Calculated properties

| Formula | Symmetry | Case | Theory | WF [eV] |
|---|---|---|---|---|
| lanthanum germanide La5Ge6 | Cmmm | (101) surface | DFT-r2SCAN | 3.2 |
| V5P3N(10-12) slab | P6_3/mcm | - | DFT-r2SCAN | 4.1 |
| CrGa2 intermetallic | I4/mmm | (110) surface | DFT-r2SCAN | 4.3 |
| magnesium hafnium nitride MgHf3N4 | C2/m | (201) surface | DFT-r2SCAN | 3.0 |
| Fe4Co intermetallic | I4/m | (121) surface | DFT-r2SCAN | 4.9 |
| Cu3Al intermetallic | P4/nmm | (110) surface | DFT-r2SCAN | 4.7 |
| hafnium rhodium boride HfRh3B | Pm-3m | (100) surface | r²SCAN+rVV10 | 3.9 |
| NbRe intermetallic | Cmmm | (010) surface | DFT-r2SCAN | 4.6 |